Simulation summary

Within r2SCAN ΔSCF on r2SCAN+rVV10 geometries, a surface Hf atom (bonded to 6 O, and to Cl of the adsorbate; 1.9 Å below the adsorbate-free surface's top heavy atom; one of 2 alike) beside intact adsorbed WCl6 on monoclinic HfO₂(1̄11) hydroxylated to 2.3 bridged and 2.3 terminal OH groups/nm² (coverage 0.76 per nm²) (remark: its lab check passed, but had no case like this; its calibration, in a metal, may not carry over; at best metastable, as a reacted form is lower; a bond of the surface opens; less sure for a transition metal in a compound) is found to have a binding energy Eb of the hafnium 4f7/2 level with respect to the vacuum level of the surface without adsorbates (calibrated to one measured line) of 21.44 eV.